compound & case & method & remark & result \\
\hline
HfO2 (polar orthorhombic Pca2₁) doped with Sr on 6.25% of the cation sublattice and charge-balanced by vacancies on 3.12% of O sites & (111) film, -2% biaxial strain, Hf30Sr2O62 SQS cell, homogeneous polarization switching with polar and spacer layers interchanged & DFT (r2SCAN) & not checked against measurements & polarisation switching barrier 73.5 meV per formula unit; total energy change on polarization reversal with the dopant configuration frozen 64.7 meV per formula unit; P_s along c (ΔP/2) 45.9 μC/cm2 \\
polar orthorhombic (Pca21) HfO2 with Mg on 3.12% of the cation sites and Mo on 3.12% of the cation sites & zero stress, single Hf30MgMoO64 SQS, homogeneous polarization switching via Pbcm, O ions crossing the cation planes & DFT (r2SCAN) & not checked against measurements & polarisation switching barrier 173.3 meV per formula unit; total energy change on polarization reversal with the dopant configuration frozen -1.3 meV per formula unit; P_s along c (ΔP/2) 70.8 μC/cm2 \\
wurtzite ZnO containing 8.33 at.% cadmium relative to total cations & (0001) film, in-plane biaxial strain -2%, a single quasi-random Zn44Cd4O48 configuration, best (lowest) unconstrained path found for reversing P in 48 f.u. & DFT-PBEsol & not checked against measurements & polarisation switching barrier 63.3 meV per formula unit \\
wurtzite AlN with Ca on 16.7% of the cation sites and Si on 16.7% of the cation sites & (0001) film at 0% biaxial strain, one quasi-random Al32Ca8Si8N48 cell, uniform polarization reversal through the layered hexagonal structure & DFT-PBEsol & not checked against measurements & polarisation switching barrier 438.3 meV per formula unit; total energy change on polarization reversal with the dopant configuration frozen -7.7 meV per formula unit; P_s along c (ΔP/2) 126.6 μC/cm2 \\
HfO2 (polar orthorhombic Pca2₁) doped with Mg on 6.25% of the cation sublattice and charge-balanced by vacancies on 3.12% of O sites & (111) film, in-plane biaxial strain +2%, a single quasi-random Hf30Mg2O62 configuration, best (lowest) unconstrained path found for reversing P in 32 f.u. & DFT (r2SCAN) & not checked against measurements & polarisation switching barrier 22.3 meV per formula unit \\
wurtzite AlN with Y on 8.33% of the cation sites & (0001) film at -3% biaxial strain, one quasi-random Al44Y4N48 cell, uniform polarization reversal through the layered hexagonal structure & DFT-PBEsol & not checked against measurements & polarisation switching barrier 602.9 meV per formula unit; total energy change on polarization reversal with the dopant configuration frozen 0.6 meV per formula unit \\
polar orthorhombic (Pca21) ZrO2 with La on 6.25% of the cation sites and Ta on 6.25% of the cation sites & (001) film, in-plane biaxial strain +2%, a single quasi-random Zr28La2Ta2O64 configuration, best (lowest) unconstrained path found for reversing P in 32 f.u. & r2SCAN+rVV10 & not checked against measurements; the path passes a structure below both polar states; its saddle is one of uniform reversal & polarisation switching barrier 7.9 meV per formula unit \\
wurtzite Zn0.67Mg0.33O with Ca on 4.17% of the cation sites & stress-free, one quasi-random Zn30Mg16Ca2O48 cell, uniform polarization reversal through the layered hexagonal structure & DFT (r2SCAN) & not checked against measurements & polarisation switching barrier 54.7 meV per formula unit; total energy change on polarization reversal with the dopant configuration frozen 0.4 meV per formula unit; P_s along c (ΔP/2) 79.8 μC/cm2 \\
Zr-substituted wurtzite Al0.75Sc0.25N (cation-site fraction 6.25%) with compensating cation vacancies (cation-site fraction 2.08%) & (0001) film, +1% biaxial strain, Al32Sc12Zr3N48 SQS cell, homogeneous polarization switching via the h-BN-like structure & DFT-PBEsol & not checked against measurements & polarisation switching barrier 111.1 meV per formula unit; total energy change on polarization reversal with the dopant configuration frozen 8.2 meV per formula unit; P_s along c (ΔP/2) 91.2 μC/cm2 \\
ZrO2 (polar orthorhombic Pca2₁) doped with Mg on 6.25% of the cation sublattice and charge-balanced by vacancies on 3.12% of O sites & (001) film, in-plane biaxial strain +2%, a single quasi-random Zr30Mg2O62 configuration, best (lowest) unconstrained path found for reversing P in 32 f.u. & HSE06 on r2SCAN+rVV10 geometries & not checked against measurements & polarisation switching barrier 11.3 meV per formula unit \\
HfO2 (polar orthorhombic Pca2₁) doped with Ba on 6.25% of the cation sublattice and charge-balanced by vacancies on 3.12% of O sites & uniform cation-plane-crossing switching path through Pbcm (oxygen crosses), (111) film, ε_biax = +2%, one quasirandom Hf30Ba2O62 cell & DFT-PBEsol & not checked against measurements & polarisation switching barrier 148.6 meV per formula unit; total energy change on polarization reversal with the dopant configuration frozen 6.3 meV per formula unit; P_s along c (ΔP/2) 71.5 μC/cm2 \\
polar orthorhombic (Pca21) HfO2 with Gd on 12.5% of the cation sites and compensating vacancies on 3.12% of the O sites & (001) film at 0% biaxial strain, one quasi-random Hf28Gd4O62 cell, uniform polarization reversal with the polar and spacer layers swapping roles & DFT-PBEsol & not checked against measurements & polarisation switching barrier 48.2 meV per formula unit; total energy change on polarization reversal with the dopant configuration frozen 44.8 meV per formula unit; P_s along c (ΔP/2) 42.4 μC/cm2 \\